Computed values

The (010) surface of Mn2B [Fddd] (7.1 Å film) was studied in HSE06 (remark: doubtful: the cells may be in different spin or electronic states, so their differences needn't come from the stated change), where its E_vac − EF equals 4.11 eV.
Within r²SCAN+D3(BJ), the (10-10) surface of Ca3CuIn3Si2 [No. 189] (slab thickness = 6.2 Å) is found to have a near-Fermi-level density of states (DOS, window half-width ≈ 0.2 eV) of 0.786 states/eV per atom.
Within PBEsol, the (100) surface of SrRuIrGa2 [I-4m2] (8.5 Å film) is found to have a near-Fermi-level density of states (DOS, window half-width ≈ 0.2 eV) of 0.819 states/eV per atom.
ordered Rb0.5K0.5Na0.5Li0.5Te [No. 25] was studied in HSE06, where its electron effective mass equals 0.24 m_e.
Within rMS-RPBEl, the (001) surface of NiTi martensite (slab thickness = 9.3 Å) is found to have a near-Fermi-level density of states (DOS, window half-width ≈ 0.2 eV) of 0.634 states/eV per atom.
A sheet of Zr3S5Te [P31m] (1 layer) was studied in HISS, where its theoretical min. direct gap equals 2.342 eV.
The (10-10) surface of CaAu2In [No. 194] (slab thickness = 4.1 Å) was studied in optB88-vdW (remark: doubtful), where its E_vac − EF equals 3.93 eV.
Experiment gives undoped MgTiO3 (geikielite, R-3) a band gap of 3.7 eV. Within B1WC, a tungsten-for-titanium substitution in ilmenite magnesium metatitanate (1 out of 8) is found to have a theoretical largest energy gap near the Fermi level of 3.525 eV, a theoretical occupied-unoccupied gap of 0.000 eV, a total spin moment ms of the cell of 2 μB and a maximum local spin moment of 1.134 μB.
Within PBEsol, Co14AgRh [No. 8] is found to have a near-Fermi-level density of states (DOS, window half-width ≈ 0.4 eV) of 1.014 states/eV per atom, a spin polarization near the Fermi level of -48.79 %, a maximum local spin moment of 1.707 μB and an alloy formation enthalpy from the Imm2 parent compounds Co7Rh and Co7Ag of 7.571 meV/atom.
Within optPBE-vdW, a rubidium-for-barium substitution in Ba2Ir3O9 [No. 197] (1 out of 4) is found to have a near-Fermi-level density of states (DOS, window half-width ≈ 0.4 eV) of 0.609 states/eV per atom.
The (010) surface of SrPtZn [No. 62] (slab thickness = 8.9 Å) was studied in r2SCAN, where its theoretical VBM–CBM gap equals 0.00 eV.
Within HSE06, the (0001) surface of Fe3Ir [No. 166] (slab thickness = 3.4 Å) (remark: doubtful: it includes the strain energy of another functional's geometry) is found to have a γ_surf of 2.36 J/m2.
TiMn2O6 [No. 162] was studied in r2SCAN (remark: not the ground state), where its unit-cell parameter a equals 4.782 Å, its unit-cell parameter c equals 4.300 Å, its crystal density equals 4.948 g/cm^3, its average distance from each atom to its closest neighbor equals 1.892 Å and its minimum nearest-neighbour distance equals 1.881 Å.
A neutral Pd interstitial in CaLaPd5As2 [P4/mmm] (36-atom cell) was studied in OFR2, where its near-Fermi-level density of states (DOS, window half-width ≈ 0.4 eV) equals 0.382 states/eV per atom.
Ba4Mg4As3PO2 [No. 38] was studied in PBEsol (remark: doubtful: the gap is so narrow that the bands may be inverted), where its direction-averaged hole mass mh (harmonic mean) equals 0.365 m_e.
Neutral indium on the strontium site (18-fold site) in Sr5InAl8 [No. 166] (cell size N_atoms = 28) was studied in r2SCAN, where its average outward displacement of the defect's nearest neighbors equals 0.006 Å and its maximum atomic displacement in the host lattice equals 0.190 Å.